Calculated properties

| Crystal | Symmetry | System | Method | Remark | Result | expt. |
|---|---|---|---|---|---|---|
| L10-ordered GaMn | - | - | DFT (PBEsol) | not the ground state | average DOS within approximately ±0.4 eV of the Fermi level 1.373 states/eV per atom; maximum spin magnetic moment on a single atom 2.170 Bohr magnetons | - |
| WHf₂SiO₈ | Pm | pressure: 4.5 GPa | DFT (PBEsol) | - | average DOS within approximately ±0.4 eV of the Fermi level 0.229 states/eV per atom | - |
| Ta4GaTe4Se4 | F-43m | - | WC | doubtful: the average over energy may be far from the value at the Fermi level itself, and can even change the other way | average DOS within approximately ±0.4 eV of the Fermi level 0.593 states/eV per atom | - |
| Sc4Mn7Al | P-3m1 | -3% uniaxial strain along [11-20] | SCAN | - | average DOS within approximately ±0.4 eV of the Fermi level 1.010 states/eV per atom | - |
| C14 TaMn₂ | - | (0001) plane strained biaxially by -0.8% | WC | - | average DOS within approximately ±0.4 eV of the Fermi level 1.389 states/eV per atom | - |
| CsCl-type MnHg | - | - | DFT-LDA | - | average DOS within approximately ±0.4 eV of the Fermi level 0.644 states/eV per atom; maximum spin magnetic moment on a single atom 3.280 Bohr magnetons | ordered moment = 3.7 μB (powder, for Mn, neutron diffraction) |
| Sc₃HfCu₈ | R3m | fixed Sc₃HfIr₈ cell | DFT-LDA | - | average DOS within approximately ±0.4 eV of the Fermi level 0.940 states/eV per atom | - |
| Nb3Ru2Al7 | Fmmm | -1.5% biaxial strain in the (100) plane, other dimensions held | r2SCAN meta-GGA | - | average DOS within approximately ±0.4 eV of the Fermi level 0.634 states/eV per atom; energy relative to the unstrained structure 9.006 meV/atom; average in-plane stress (tensile positive) -6.107 GPa | - |
| MgPdTe₄ | P2₁/c | - | r2SCAN meta-GGA | - | average DOS within approximately ±0.4 eV of the Fermi level 0.430 states/eV per atom | - |
| SnZnO2 | P4mm | at 1.5 GPa | r²SCAN+rVV10 | - | average DOS within approximately ±0.4 eV of the Fermi level 0.147 states/eV per atom | - |
| FeYAsS | P4/nmm | collinear AFM, moments changing sign from one (110) plane to the next | DFT (PBE) | - | average DOS within approximately ±0.4 eV of the Fermi level 0.496 states/eV per atom; maximum spin magnetic moment on a single atom 2.202 Bohr magnetons; energy relative to the ferromagnetically initialized state -96.08 meV per Fe atom | - |
| YAl2P | P6222 | - | DFT (PBE) | - | average DOS within approximately ±0.4 eV of the Fermi level 0.536 states/eV per atom | - |
| La₃TiAl₂O₉ | P4/mmm | - | DFT-LDA | - | average DOS within approximately ±0.4 eV of the Fermi level 0.188 states/eV per atom; maximum spin magnetic moment on a single atom 0.000 Bohr magnetons | - |
| Fe₃PtNi₈ | C2/m | - | DFT (PBEsol) | - | average DOS within approximately ±0.4 eV of the Fermi level 0.871 states/eV per atom; DOS spin polarization near E_F -55.14 %; maximum spin magnetic moment on a single atom 2.891 Bohr magnetons | - |
| Fe₅CdO₈ | F4̄3m | - | WC | - | average DOS within approximately ±0.4 eV of the Fermi level 0.469 states/eV per atom; DOS spin polarization near E_F -46.29 %; maximum spin magnetic moment on a single atom 3.628 Bohr magnetons | - |
| HfZrNb₂O₈ | Amm2 | - | DFT (PBEsol) | - | average DOS within approximately ±0.4 eV of the Fermi level 0.573 states/eV per atom | - |
| HfZrMo₂N₄ | C2 | - | DFT (PBEsol) | - | average DOS within approximately ±0.4 eV of the Fermi level 0.374 states/eV per atom; relative energy vs. the Pmm2 ordering with 46% heteroatomic pairs -121.0 meV/atom | - |
| Ti₂NbVS₈ | Pmmm | - | r2SCAN meta-GGA | - | average DOS within approximately ±0.4 eV of the Fermi level 0.386 states/eV per atom; DOS spin polarization near E_F 50.39 %; maximum spin magnetic moment on a single atom 1.410 Bohr magnetons | - |
| Ni3C | Pnma | +3.6% uniaxial strain along [001], other dimensions held | r2SCAN meta-GGA | - | average DOS within approximately ±0.4 eV of the Fermi level 0.687 states/eV per atom; energy relative to the unstrained structure 11.90 meV/atom; axial stress under uniaxial loading (tensile positive) 11.30 GPa | - |
| GaAl₂As₃ | Cmcm | - | DFT-LDA | - | average DOS within approximately ±0.4 eV of the Fermi level 0.389 states/eV per atom | - |
| TaCr2 | P63/mmc | - | SCAN | - | average DOS within approximately ±0.4 eV of the Fermi level 0.888 states/eV per atom | - |
| CdAuSb | P4/nmm | - | WC | - | average DOS within approximately ±0.4 eV of the Fermi level 0.299 states/eV per atom | - |
| Na₂LiNi₃O₆ | P1̄ | (010) plane strained biaxially by -3% | r2SCAN meta-GGA | - | average DOS within approximately ±0.4 eV of the Fermi level 0.191 states/eV per atom; DOS spin polarization near E_F 99.88 %; maximum spin magnetic moment on a single atom 0.862 Bohr magnetons | - |
| Cu₂PBr | P6̄m2 | - | r²SCAN+rVV10 | - | average DOS within approximately ±0.4 eV of the Fermi level 0.335 states/eV per atom | - |
| CaGa₂ | P6₃/mmc | - | rev-vdW-DF2 | - | average DOS within approximately ±0.4 eV of the Fermi level 0.149 states/eV per atom | - |
| HfZrMo₄N₆ | C2/m | - | PW91 | - | average DOS within approximately ±0.4 eV of the Fermi level 0.512 states/eV per atom | - |
| WMo₃N₂ | P4̄m2 | P4̄m2 configuration, 50% heteroatomic pairs | r2SCAN meta-GGA | - | average DOS within approximately ±0.4 eV of the Fermi level 0.597 states/eV per atom; energy relative to the Pmm2 ordering -0.780 meV/atom | - |
| Ti4PtAl7 | Pmmm | - | r2SCAN meta-GGA | - | average DOS within approximately ±0.4 eV of the Fermi level 0.511 states/eV per atom | - |
| HfTa₂NbN₄ | P3m1 | P3m1 configuration, 10% heteroatomic pairs | DFT-LDA | - | average DOS within approximately ±0.4 eV of the Fermi level 0.244 states/eV per atom | - |
| TiSnSe₄ | Imma | - | revPBE | - | average DOS within approximately ±0.4 eV of the Fermi level 0.344 states/eV per atom | - |
| RuFe₂Pd | P4/mmm | (001) biaxial strain, ε_∥ = -2.4%, ε_⊥ = 0 | DFT (PBE) | doubtful | average DOS within approximately ±0.4 eV of the Fermi level 1.246 states/eV per atom; maximum spin magnetic moment on a single atom 2.862 Bohr magnetons; energy relative to the unstrained structure 20.57 meV/atom; average in-plane stress (tensile positive) -10.20 GPa | - |
| Hf₃W₃Al₂C₄ | P3m1 | - | WC | - | average DOS within approximately ±0.4 eV of the Fermi level 0.374 states/eV per atom | - |